[r2SCAN] Ru [Fm-3m], isotropic in-plane tensile strain, (100) orientation, out-of-plane lattice spacing optimized (remark: run without spin, though a magnetic state lies lower at the highest stress; past the first instability in r2SCAN): through-thickness strain at 6% equibiaxial strain = -5.0 %, through-thickness strain at 8% equibiaxial strain = -6.6 %, through-thickness strain at 10% equibiaxial strain = -8.5 %, through-thickness strain at 11.3% equibiaxial strain = -10.0 %, through-thickness strain at 12% equibiaxial strain = -10.9 %, through-thickness strain at 12.5% equibiaxial strain = -11.7 %
[r2SCAN] ZrC [Fm-3m], fully relaxed (110)[1-10] shear deformation (remark: past the first instability in r2SCAN): strain normal to the shear plane at 35% shear strain = 12.4 %